Task: estimate the GGA-PBEsol result for COTi2 (I4_1/amd) (remark: without LO-TO splitting).
Answer: highest Γ-point phonon frequency 692 cm^-1